Simulation summary

ordered GaP₀.₅As₀.₅ [R3m], neutral point defect Ga_P (site 1 of 2), 32-atom simulation cell by DFT-PBEsol → average outward movement of the atoms coordinating the defect site 0.066 angstrom, maximum host-atom displacement Δr_max 0.076 angstrom
CrNb₃S₆ [P6₃22], neutral point defect V_Nb (site 1 of 2), 40-atom simulation cell by DFT-PBEsol → average outward movement of the atoms coordinating the defect site -0.019 angstrom, maximum host-atom displacement Δr_max 0.106 angstrom
InGaAl2N4 [Cm], neutral Ga vacancy (site 1 of 2), 32-atom cell by DFT-PBEsol → average outward movement of the atoms coordinating the defect site 0.184 angstrom, maximum host-atom displacement Δr_max 0.319 angstrom
Sc₂GaN₃ [P3̄m1], neutral point defect V_N (next to 6 Sc), biaxially strained by -0.5% in the (0001) plane ({111} in cubic notation), cell of 24 atoms by DFT-PBEsol → average outward movement of the atoms coordinating the defect site 0.051 angstrom, maximum host-atom displacement Δr_max 0.051 angstrom
ordered Ga₀.₅Al₀.₅P [R3m], neutral point defect Ga_Al, 28-atom simulation cell by DFT-PBE → average outward movement of the atoms coordinating the defect site 0.005 angstrom, maximum host-atom displacement Δr_max 0.006 angstrom
PtPdTe4 [P21/c], neutral Te-on-Pd antisite, 24-atom cell by rev-vdW-DF2 → average outward movement of the atoms coordinating the defect site 0.239 angstrom, maximum host-atom displacement Δr_max 0.261 angstrom
wurtzite MgO [P63mc], neutral Mg vacancy, 36-atom cell by DFT-PBEsol → average outward movement of the atoms coordinating the defect site 0.231 angstrom, maximum host-atom displacement Δr_max 0.318 angstrom
HfZrO4 [I41/a], neutral Zr vacancy, 24-atom cell by DFT (r2SCAN) → average outward movement of the atoms coordinating the defect site 0.029 angstrom, maximum host-atom displacement Δr_max 0.238 angstrom
hexagonal-diamond germanium [P6₃/mmc], neutral point defect V_Ge, +1.2% biaxial strain in the (0001) plane, 36-atom supercell by DFT-PBEsol → average outward movement of the atoms coordinating the defect site -0.314 angstrom, maximum host-atom displacement Δr_max 0.471 angstrom
TiTaNbC₃ [Imm2], neutral point defect V_C (site 2 of 3), 30-atom simulation cell by DFT-PBEsol → average outward movement of the atoms coordinating the defect site 0.095 angstrom, maximum host-atom displacement Δr_max 0.100 angstrom
ordered Sn₀.₅Si₀.₅C [P3m1], neutral point defect C_Si (site 3 of 3), 36-atom simulation cell by DFT-PBEsol → average outward movement of the atoms coordinating the defect site -0.235 angstrom, maximum host-atom displacement Δr_max 0.254 angstrom
W₃Ge₂Si₄ [Fmm2], neutral point defect V_Ge, 27-atom simulation cell by DFT-PBE → average outward movement of the atoms coordinating the defect site -0.037 angstrom, maximum host-atom displacement Δr_max 0.202 angstrom
GeSi₂N₄ [P2₁/m], neutral point defect V_N (site 3 of 4), 28-atom simulation cell by DFT-PBEsol → average outward movement of the atoms coordinating the defect site -0.072 angstrom, maximum host-atom displacement Δr_max 0.228 angstrom
SrMn2P2 [P-3m1], neutral P vacancy, 30-atom cell by DFT-PBEsol → average outward movement of the atoms coordinating the defect site -0.045 angstrom, maximum host-atom displacement Δr_max 0.051 angstrom
Sc₂InAlN₄ [P2/m], neutral point defect Sc_In, 32-atom simulation cell by DFT (r2SCAN) → average outward movement of the atoms coordinating the defect site -0.041 angstrom, maximum host-atom displacement Δr_max 0.050 angstrom
lead tetrafluoride [I4/mmm], neutral point defect V_F (2-fold site), 25-atom simulation cell by PBE+D3(BJ) → average outward movement of the atoms coordinating the defect site 0.148 angstrom, maximum host-atom displacement Δr_max 0.148 angstrom
Al₃N₂P [Imm2], neutral point defect V_P, 30-atom simulation cell by DFT-PBE → average outward movement of the atoms coordinating the defect site -0.130 angstrom, maximum host-atom displacement Δr_max 0.350 angstrom
Nb₄BCP₂ [P3̄m1], neutral point defect C_P, 32-atom simulation cell by DFT-PBEsol → average outward movement of the atoms coordinating the defect site -0.117 angstrom, maximum host-atom displacement Δr_max 0.119 angstrom
HfNbC₂ [R3̄m], neutral point defect V_Nb, 28-atom simulation cell by DFT (r2SCAN) → average outward movement of the atoms coordinating the defect site 0.099 angstrom, maximum host-atom displacement Δr_max 0.112 angstrom
Sc₂YInAl₂N₆ [P1], neutral point defect V_Sc (site 2 of 2), 36-atom simulation cell by DFT-PBE → average outward movement of the atoms coordinating the defect site 0.326 angstrom, maximum host-atom displacement Δr_max 0.504 angstrom
ordered SnS₁.₇₅Se₀.₂₅ [P3m1], neutral point defect V_S (site 2 of 7), 36-atom simulation cell by r2SCAN+D3(BJ) → average outward movement of the atoms coordinating the defect site 0.064 angstrom, maximum host-atom displacement Δr_max 0.647 angstrom
TiNbC₂ [P4/mmm], neutral point defect V_C (next to 4 Nb and 2 Ti), 32-atom simulation cell by DFT-PBEsol → average outward movement of the atoms coordinating the defect site 0.098 angstrom, maximum host-atom displacement Δr_max 0.100 angstrom
BiSb3SeTe5 [Cm], neutral Se-on-Te antisite (site 4 of 5), 30-atom cell by r2SCAN+D3(BJ) → average outward movement of the atoms coordinating the defect site -0.066 angstrom, maximum host-atom displacement Δr_max 0.067 angstrom
niccolite (nickel arsenide), neutral point defect V_Ni, 32-atom simulation cell by DFT-PBE → average outward movement of the atoms coordinating the defect site -0.040 angstrom, maximum host-atom displacement Δr_max 0.121 angstrom